DFT results

Formula	Symmetry	Case	Theory	Density of states within about 0.2 eV of the Fermi level [states/eV per atom]
NiAuSn4	P4/mmm	(101) surface, 3.7 Å film	PBEsol	0.615